Bi₂Br₂MgMnS₄ (No. 12) / r2SCAN+rVV10 (remark: not the ground state; doubtful: it includes the strain energy of another functional's geometry) / formation energy per atom -1.1 eV atom⁻¹
LaZn3Ge (Fmm2) / WC / calculated energy band gap 0.0 eV
CV₂ (No. 164), point defect Ge_C, on 1 of 9 sublattice sites / DFT-LDA (remark: doubtful: it includes the strain energy of another functional's geometry) / substitution energy E_sub 4.7 eV
kesterite-type Cu₂GeTe₄Zn, point defect Ag_Zn, on 1 of 5 sublattice sites / MS0 (remark: doubtful: it includes the strain energy of another functional's geometry) / substitution energy E_sub 0.6 eV
Co₃PdPt(11-20) (No. 160), 9.2-Å-thick slab / optPBE-vdW / net magnetization 1.2 μB per atom
GdOSn (No. 129), point defect V_Gd×, 24-atom supercell / HISS / net spin magnetisation per cell 49.07 μB / maximum local spin moment 6.909 μB
Fe4GaAl5 (P4/mmm) / GGA-PBEsol / formation energy per atom -0.3 eV atom⁻¹
MnS₆TiZr₂ (No. 146), point defect V_Zr× (site 1 of 2), 30-atom supercell / GGA-PBEsol / mean outward NN displacement Δr around the defect -0.034 angstrom / max. displacement of host atoms 0.274 angstrom
TaW₃(010) (No. 71), 4.5-Å-thick slab / r2SCAN+rVV10 / electronic density of states near the Fermi level (within about 0.2 eV) 1.128 states/eV per atom
GeSi₈Sn (No. 1), point defect V_Si× (site 2 of 8), 30-atom supercell / GFN1-xTB (tight binding) / calculated E_LUMO − E_HOMO 0.000 eV
VRh5 (Cmmm) / LDA (VWN) / electronic density of states near the Fermi level (within about 0.2 eV) 0.813 states/eV per atom
Ga₄PtY (No. 11), point defect Y_Ga× (5-fold site), 24-atom supercell / r²SCAN / mean outward NN displacement Δr around the defect 0.135 angstrom / max. displacement of host atoms 0.318 angstrom
PtTi₂(100) (No. 139), 6.3-Å-thick slab / r²SCAN / average distance from each atom to its closest neighbor 2.574 angstrom / height difference between the highest and lowest nuclei in the film 4.584 angstrom / minimum interatomic distance 2.557 angstrom
Au₂GaSn₂(110) (No. 36), 8.1-Å-thick slab / GGA-PBEsol / electronic density of states near the Fermi level (within about 0.2 eV) 0.395 states/eV per atom
Sr3Au2Ga4 (C2/m), (010) surface, 4.5 Å film / HSEsol / calculated energy band gap 0.0 eV
Mo₅V₃ (No. 229) / r2SCAN+SOC / electronic density of states near the Fermi level (within about 0.4 eV) 0.634 states/eV per atom